Computed values

[PBEsol] monoclinic LiScTaCoCu₂Al₃ in Pm: volume = 14.8 Å³ per atom
[SG4] monoclinic Zr₆CN₄O in C2, +3% biaxial strain in the (001) plane: density of states within about 0.4 eV of the Fermi level = 0.317 states/eV per atom
[r2SCAN] SbGaN2 in P-3m1, on the lattice of AlGaN2: density of states within about 0.4 eV of the Fermi level = 0.136 states/eV per atom, shear modulus (Hill average) = 143.9 GPa, Young's modulus (Hill average) = 400.2 GPa, elastic constant C11 = 805.5 GPa, elastic constant C12 = 480.8 GPa, elastic constant C13 = 535.6 GPa
[HSE06] tetragonal Be₂CdZn₂Se₅ in I-4m2: calculated band gap = 2.59 eV
[PBEsol] trigonal Sn₅Ge₁₀Pb in P3m1: energy of formation = 0.10 eV per atom
[r2SCAN] monoclinic NaZrPO₅ in C2/c, +1.2% biaxial strain in the (001) plane: onset of strong absorption (10 per μm) = 5.181 eV, reflectance at 589 nm = 8.302 %, refractive index at 589 nm = 1.810, extinction coefficient at 589 nm = 0.000, refractive index at 193 nm = 1.568, extinction coefficient at 193 nm = 1.024
[rigid-ion Morse (force field)] tetragonal Ba₂Al₂O₅ in P4/mmm, at 20 GPa: shear modulus (Hill average) = 47.80 GPa, Young's modulus (Hill average) = 133.4 GPa, elastic constant C11 = 261.3 GPa, elastic constant C12 = 260.4 GPa, elastic constant C13 = 145.0 GPa, elastic constant C33 = 307.1 GPa
[M08-HX] tetragonal NaBSe₂ in I-42d: calculated band gap = 5.39 eV
[PBEsol] rhombohedral KLiTlAs in R3m, on the lattice of KLiTlSb: elastic constant C33 = 14.40 GPa, elastic constant C44 = 5.03 GPa, Poisson's ratio (Hill average) = 0.243, longitudinal speed of sound in a polycrystal = 2.089 km/s, transverse speed of sound in a polycrystal = 1.217 km/s, elastic Debye temperature = 127.4 K
[r2SCAN] orthorhombic Nb₃Rh in Cmcm: energy of formation = -0.24 eV per atom
[PBEsol] trigonal InAlPAs in P3m1: transverse speed of sound in a polycrystal = 2.805 km/s, elastic Debye temperature = 322.7 K
[r2SCAN] rhombohedral K₅AuP₂ in R-3m: mean electron mass = 0.29 electron masses
[MACE-MPA-0 (machine-learned potential)] Ta2IrCo3Ni2 in Cmmm: shear modulus (Hill average) = 134.7 GPa, Young's modulus (Hill average) = 345.7 GPa, Poisson's ratio (Hill average) = 0.283, longitudinal speed of sound in a polycrystal = 5.697 km/s, transverse speed of sound in a polycrystal = 3.134 km/s, elastic Debye temperature = 444.1 K
[MS-PBEl] tetragonal Mg₅Zr₃ in I4/mmm, -1.5% biaxial strain in the (001) plane: density of states within about 0.2 eV of the Fermi level = 0.984 states/eV per atom, energy relative to the unstrained cell = 1.810 meV/atom, mean in-plane stress, positive in tension = -0.852 GPa
[PBEsol] orthorhombic NbWCr₄ in Pmma: density = 10.25 g/cm³, mean distance to the nearest neighbour = 2.524 Å, lattice constant a = 4.799 Å, lattice constant b = 4.813 Å, lattice constant c = 6.798 Å, mean distance from the Nb site to its 16 nearest neighbours = 2.858 Å
[r2SCAN+D3(BJ)] monoclinic C₂₆H₁₂Cl₄GaTe₁₄ in P2₁/m: mean distance from the Te site to its first shell of neighbours = 2.090 Å